We ran detailed balance with unit sticking on optB88-vdW//rev-vdW-DF2 on adsorbed CO2 on Si-terminated Mo5Si3(110) (remark: the same calculation in rev-vdW-DF2 missed its lab check on binding energies) and found that its log10 k_des (s⁻¹) at 200 °C is 9.4, its log10 k_des (s⁻¹) at 300 °C is 10.5 and its log10 k_des (s⁻¹) at 400 °C is 11.3.